Computed values

HSE06 hybrid DFT gives Br on O's site in HfZrO4 (P21) (an ordered alloy, on the 2a site with 2 Zr + 1 Hf + 1 O neighbours at a mean 2.21 Å) a nearest-neighbour Br–Zr distance, charge state +1 of 2.45 angstrom, a Br displacement from the ideal lattice site, charge state +1 of 0.35 angstrom, a nearest-neighbour Br–Zr distance, charge state 0 of 2.44 angstrom and a Br displacement from the ideal lattice site, charge state 0 of 0.31 angstrom.